{"formula": "hexagonal WC", "sg": "P-6m2", "xc": "DFT-LDA", "wavenumber of the lowest-lying optical phonon at the Brillouin zone centre (negative if imaginary) [cm^-1]": 603.7}
{"formula": "AgCuAl", "sg": "P3m1", "case": "at 9 GPa", "xc": "MACE-MPA-0 (machine-learned potential)", "wavenumber of the lowest-lying optical phonon at the Brillouin zone centre (negative if imaginary) [cm^-1]": 89.14}
{"formula": "NiAs-type CrSb", "case": "at 10 GPa", "xc": "MACE-MPA-0 (machine-learned potential)", "wavenumber of the lowest-lying optical phonon at the Brillouin zone centre (negative if imaginary) [cm^-1]": 149.6}
{"formula": "orthorhombic InS", "sg": "#58", "xc": "GGA-PBEsol", "wavenumber of the lowest-lying optical phonon at the Brillouin zone centre (negative if imaginary) [cm^-1]": 40.97}
{"formula": "CsLuS2O8", "sg": "#12", "xc": "GGA-PBE", "wavenumber of the lowest-lying optical phonon at the Brillouin zone centre (negative if imaginary) [cm^-1]": -53.31, "⟨ε∞⟩": 2.360, "polarization-averaged long-wavelength refractive index": 1.536}
{"formula": "InAl2As3", "sg": "P3m1", "case": "+2.4% uniaxial strain along [0001]", "xc": "GGA-PBEsol", "wavenumber of the lowest-lying optical phonon at the Brillouin zone centre (negative if imaginary) [cm^-1]": 47.80}
{"formula": "BaPd2Sb2", "sg": "P4/mmm", "case": "-2% biaxial strain in the (001) plane", "xc": "GGA-PBEsol", "wavenumber of the lowest-lying optical phonon at the Brillouin zone centre (negative if imaginary) [cm^-1]": 54.60}
{"formula": "Ti-Cu compound TiCu", "sg": "#187", "xc": "EAM (force field)", "remark": "doubtful: it relaxed to a cell whose proportions differ from the given one's by over 8%", "wavenumber of the lowest-lying optical phonon at the Brillouin zone centre (negative if imaginary) [cm^-1]": 116.8}
{"formula": "ordered Zr0.5Ti0.5O2", "sg": "#65", "case": "+1.6% biaxial strain in the (100) plane", "xc": "PET-OMAD-S (machine-learned potential)", "wavenumber of the lowest-lying optical phonon at the Brillouin zone centre (negative if imaginary) [cm^-1]": -238.0}
{"formula": "MgGeN2", "sg": "#160", "xc": "PET-OMAD-S+D3(BJ) (machine-learned potential)", "wavenumber of the lowest-lying optical phonon at the Brillouin zone centre (negative if imaginary) [cm^-1]": 134.8}
{"formula": "B3PAsSb", "sg": "#156", "xc": "MACE-MPA-0 (machine-learned potential)", "wavenumber of the lowest-lying optical phonon at the Brillouin zone centre (negative if imaginary) [cm^-1]": 90.51}
{"formula": "HgBe3S4", "sg": "P3m1", "xc": "GGA-PBE", "wavenumber of the lowest-lying optical phonon at the Brillouin zone centre (negative if imaginary) [cm^-1]": 43.43}
{"formula": "ordered Sc0.5Ga0.5N", "sg": "#166", "case": "on the lattice of ScAlN2", "xc": "GGA-PBEsol", "wavenumber of the lowest-lying optical phonon at the Brillouin zone centre (negative if imaginary) [cm^-1]": 157.4, "⟨ε∞⟩": 8.753}
{"formula": "orthorhombic CaBr2", "case": "-0.5% uniaxial strain along [010]", "xc": "GGA-PBEsol", "wavenumber of the lowest-lying optical phonon at the Brillouin zone centre (negative if imaginary) [cm^-1]": 36.65, "⟨ε∞⟩": 3.317, "polarization-averaged long-wavelength refractive index": 1.821}
{"formula": "ordered In0.8Ga0.2P0.2Sb0.8", "sg": "#8", "xc": "MACE-MPA-0 (machine-learned potential)", "wavenumber of the lowest-lying optical phonon at the Brillouin zone centre (negative if imaginary) [cm^-1]": 40.57}
{"formula": "Mo-Sn compound MoSn2", "sg": "#180", "xc": "SevenNet-l3i5 (machine-learned potential)", "remark": "doubtful: it relaxed to a cell whose proportions differ from the given one's by over 8%", "wavenumber of the lowest-lying optical phonon at the Brillouin zone centre (negative if imaginary) [cm^-1]": -89.37}